{"compound": "ordered Mg0.5Zn0.5La", "space_group": "#123", "method": "HSE12s", "DOS near EF (about ±0.4 eV) [states/eV per atom]": 0.832}
{"compound": "PdMoP2", "space_group": "P63/mmc", "system": "neutral P vacancy, 32-atom cell", "method": "MS0", "DOS near EF (about ±0.4 eV) [states/eV per atom]": 0.359}
{"compound": "Y4SbBi3", "space_group": "P2/c", "method": "HSE12s", "remark": "doubtful", "DOS near EF (about ±0.4 eV) [states/eV per atom]": 0.094}
{"compound": "Te4Zr5", "space_group": "#87", "system": "Hf_Zr center (7-fold site), 1 out of 15", "method": "PBEsol", "DOS near EF (about ±0.4 eV) [states/eV per atom]": 0.643}
{"compound": "SnGe6", "space_group": "Imm2", "system": "Al substituting for Ge (site 2 of 7), 1 in 24", "method": "LDA", "DOS near EF (about ±0.4 eV) [states/eV per atom]": 0.142}
{"compound": "AgAs3La2Rh4", "space_group": "#21", "method": "r²SCAN+SOC", "DOS near EF (about ±0.4 eV) [states/eV per atom]": 0.517}
{"compound": "Al3Ge2La3Rh", "space_group": "#157", "system": "V_La[0] center, 27-atom simulation cell", "method": "r²SCAN+SOC", "DOS near EF (about ±0.4 eV) [states/eV per atom]": 0.373}
{"compound": "CGeSi2", "space_group": "#26", "system": "V_Si[0] center (site 4 of 4), 32-atom simulation cell", "method": "PBEsol", "DOS near EF (about ±0.4 eV) [states/eV per atom]": 0.203}
{"compound": "Ti3SiO", "space_group": "Cmcm", "method": "r2SCAN", "DOS near EF (about ±0.4 eV) [states/eV per atom]": 0.464}
{"compound": "Ge8Ni3Pd2Ru3", "space_group": "#6", "method": "HSE06", "DOS near EF (about ±0.4 eV) [states/eV per atom]": 0.172}
{"compound": "PtRu", "space_group": "#129", "method": "PBEsol", "DOS near EF (about ±0.4 eV) [states/eV per atom]": 0.958}
{"compound": "AlCuIrPt", "space_group": "#216", "system": "Pd_Pt center, 1 out of 8", "method": "r²SCAN+rVV10", "DOS near EF (about ±0.4 eV) [states/eV per atom]": 0.376}
{"compound": "Pt4SSe6Te", "space_group": "Cm", "method": "r2SCAN", "remark": "doubtful", "DOS near EF (about ±0.4 eV) [states/eV per atom]": 0.205}
{"compound": "Fe6Ga6Y", "space_group": "#71", "system": "Y_Fe[0] center (site 1 of 2), 26-atom simulation cell", "method": "HSE06", "DOS near EF (about ±0.4 eV) [states/eV per atom]": 0.373, "DOS spin polarization near EF [%]": -23.31, "total magnetic moment per cell [μB]": 26.45, "maximum site-projected spin moment [μB]": 2.969}
{"compound": "As3Cd4Na", "space_group": "#166", "system": "Mg_Cd center (3-fold site), 1 out of 16", "method": "r2SCAN", "DOS near EF (about ±0.4 eV) [states/eV per atom]": 0.054}
{"compound": "S3Ta2", "space_group": "#182", "system": "Nb_Ta center (site 1 of 3), 1 out of 24", "method": "HSE06", "DOS near EF (about ±0.4 eV) [states/eV per atom]": 0.400}